diamond cubic Si (Fd-3m), Sb on Si's site next to Te on Si's site, net spin 0 μB at charge +1 and 1 μB at charge 0 by DD-r2SCAN (remark: it has rearranged away from the named sites; depends on the cell's size; such values missed their lab check) -> relaxation energy (charge +1, from the geometry of charge 0) 0.04 eV, Huang Rhys factor (charge +1, from the geometry of charge 0) 1.8, effective phonon energy (charge +1, along the +1/0 configuration coordinate) 22 meV, relaxation energy (charge 0, from the geometry of charge +1) 0.03 eV, Huang Rhys factor (charge 0, from the geometry of charge +1) 1.7, effective phonon energy (charge 0, along the +1/0 configuration coordinate) 21 meV
4H-SiC (P63mc), Sc on Si's site next to interstitial C, on the quasi-cubic site of Si, net spin 0 μB at charge +1 and 1 μB at charge 0 by DFT-r2SCAN (remark: such values missed their lab check) -> relaxation energy (charge +1, from the geometry of charge 0) 0.66 eV, Huang Rhys factor (charge +1, from the geometry of charge 0) 16, effective phonon energy (charge +1, along the +1/0 configuration coordinate) 38 meV, relaxation energy (charge 0, from the geometry of charge +1) 0.63 eV, Huang Rhys factor (charge 0, from the geometry of charge +1) 13, effective phonon energy (charge 0, along the +1/0 configuration coordinate) 44 meV
ordered Hf$_{0.5}$Zr$_{0.5}$O$_{2}$ (Pc), complex of a H interstitial defect and Al on the Zr site (H$_\text{i}$–Al$_\text{Zr}$), net spin 1 μB at charge -1 and 0 μB at charge -2, in a metastable form at charge -2 by DD-r2SCAN (remark: one charge is never the lowest (negative U); from an extrapolated curve; such values missed their lab check) -> relaxation energy (charge -2, from the geometry of charge -1) 0.89 eV, Huang Rhys factor (charge -2, from the geometry of charge -1) 24
corundum (Al$_{2}$O$_{3}$), Mo on the Al site (Mo$_\text{Al}$), net spin 3 μB at charge 0 and 2 μB at charge -1 by DFT-r2SCAN (remark: such values missed their lab check) -> relaxation energy (charge 0, from the geometry of charge -1) 1.25 eV, Huang Rhys factor (charge 0, from the geometry of charge -1) 17, effective phonon energy (charge 0, along the 0/-1 configuration coordinate) 62 meV, relaxation energy (charge -1, from the geometry of charge 0) 1.09 eV, Huang Rhys factor (charge -1, from the geometry of charge 0) 16, effective phonon energy (charge -1, along the 0/-1 configuration coordinate) 58 meV